Computed values

crystal & space group & theory & ΘD (elastic) [K] \\
\hline
GaAlSb2 & P-4m2 & GGA-PBE & 264.0 \\